Computed values

HfZrGe2O8 in I-4, #82 by PBEsol+U → CBM effective mass 0.80 m_0